Formula, Space group, Case, observed, Theory, Remark, Result
HfO4Th, P2/c, -, -, r²SCAN, -, volume 13.6 Å³/atom
LuAl23B48, P-62m, -, -, r²SCAN, -, magnetic moment 0.00 μB/atom
N2W, Pa-3, -, -, r²SCAN, -, magnetic moment 0.00 μB/atom
SbTe3, P-3m1, -, -, r²SCAN+rVV10, -, exfoliation energy 23.3 meV/Å²; exfoliation energy without the dispersion term 6.1 meV/Å²
Sc4GeSi2Te, Cmcm, -, -, r²SCAN+rVV10, -, formation energy -1.00 eV/atom
hexagonal close-packed Ti, -, (11-22) slab, Ti (P63/mmc): work function = 4.33 eV (approximate), r²SCAN, -, work function 3.68 eV
NiZn15Si16P32, P2, -, -, r²SCAN, -, density 3.42 g/cm³; energy above competing phases 13 meV/atom; cohesive energy 3.67 eV/atom
C4CaHg, P6/mmm, -, -, r²SCAN+rVV10, -, density 5.70 g/cm³; energy above competing phases 20 meV/atom; cohesive energy 5.82 eV/atom; states at Fermi level 0.22 per eV per atom
GeSc18Te28, R3, -, -, r²SCAN+rVV10, -, elongation of the equilibrium shape 1
L12 HfPt3, Pm-3m, V_Pt× center, -, r²SCAN with the RPA's correction, -, energy of a vacancy of Pt with the RPA's correction 2.52 eV
Bi2O4Zn, P21/c, -, -, r²SCAN+rVV10, -, volume 15.0 Å³/atom
Mn2Ni3Si, P63/mmc, -, -, r²SCAN, -, volume 11.9 Å³/atom
BaO6RbScW, F-43m, -, -, r²SCAN, -, shear modulus 97.1 GPa; Young's modulus 242 GPa
Lu2O7Si2, Fd-3m, -, -, r²SCAN, -, magnetic moment 0.00 μB/atom
As4CoMn3, P-3m1, -, -, r²SCAN, -, shear modulus 50 GPa; Young's modulus 124 GPa
AlBe2NaO4, R-3m, V_O× center, -, r²SCAN, -, change of the net moment by a vacancy 0.00 μB
Ta4W5, I4/mmm, -, -, r²SCAN, -, formation energy -0.10 eV/atom
As2S3, Pmn21, P_S center, -, "r²SCAN+rVV10, against HSE06's band edges", -, "defect's donor level, below the conduction-band bottom 1.70 eV; dopant acceptor level above the valence-band top 1.75 eV; defect's deepest level, from the nearer band edge 1.23 eV"
Os2RuTe6, Pbca, -, -, r²SCAN+rVV10, -, formation energy -0.24 eV/atom
Zr36Cd18N19, P3m1, -, -, r²SCAN, -, formation energy -1.07 eV/atom
HfN4Si2, P-3m1, -, -, r²SCAN+rVV10, -, formation energy -1.34 eV/atom
B5Ga18GdN24, P1, -, -, r²SCAN, -, bulk modulus 196 GPa
CuSTl, Pnma, -, "CuSTl (phase not stated): formation enthalpy = -82.1 kJ/mol (298 K, EMF)", r²SCAN+rVV10, -, formation energy -0.35 eV/atom
H8Ni7, Fm-3m, -, -, r²SCAN, -, bulk modulus 189 GPa
Ir2CuB, Cmcm, slab: large, -, r²SCAN, −1.41 eV on another face, adsorption energy of NH3 by r2SCAN -0.84 eV
N2PbSr4Zn, Cmmm, -, -, r²SCAN+rVV10, -, density 5.49 g/cm³; energy above competing phases 89 meV/atom; cohesive energy 3.44 eV/atom; states at Fermi level 0.01 per eV per atom
As2Cu19, P-3, -, -, r²SCAN, -, volume 11.9 Å³/atom
GaIn3N4, I-42m, -, -, r²SCAN+rVV10, -, calculated band gap 0.25 eV
Cs4Rb2C32Te9, Pmm2, -, -, r²SCAN+rVV10, -, volume 20.8 Å³/atom
Au2GeO4Zn, I-42d, -, -, HSE, -, calculated band gap 1.30 eV
Ti7N8, Fmm2, -, -, r²SCAN, -, volume 10.0 Å³/atom
LiAlSiTe4, I-4, (301) surface, -, r²SCAN+rVV10, -, surface energy 0.51 J/m2